Computed values

Pb3SnS4 [P21/m], (010) surface, 6.2 Å film | DFT-LDA | ionisation energy 4.83 eV
GaSF, neutral missing sulfur atom in a sheet, calculated in a cell of 48 atoms | DFT (PBEsol) (remark: doubtful) | ionisation energy 6.53 eV
Mg2Cd3S4Se [R3m], (11-20) surface, 8.2 Å film | rev-vdW-DF2 | ionisation energy 6.16 eV
AuAlS2 (001) surface [#15], film 14.6 angstroms in thickness | HSE12s | ionisation energy 6.17 eV
α-HGaO2 (010) surface, film 7.4 angstroms in thickness | DFT (PBEsol) | ionisation energy 6.70 eV
CsBH4 (001) surface [#216], film 3.6 angstroms in thickness | HLE17 | ionisation energy 7.92 eV
CuPt-ordered Ga2PAs (11-20) surface [#160], film 3.9 angstroms in thickness | DFT (r2SCAN) | ionisation energy 5.65 eV
In2Ga2STe5 [Cm], (010) surface, 8.3 Å film | HISS | ionisation energy 6.19 eV